Simulation summary

Formula  Symmetry  Case  Functional  Remark  Result
ZnSeF  C2  +2.4% biaxial strain in the (001) plane  hybrid DFT (HSE06)  -  longest distance from F to its first shell of neighbours 1.945 Å; strain normal to the (001) plane -0.989 %
Rb2VCl3F  Immm  +2.4% strain applied along the [001] axis  hybrid DFT (HSE06)  not the ground state  longest distance from F to its first shell of neighbours 2.107 Å; mean transverse strain -0.243 %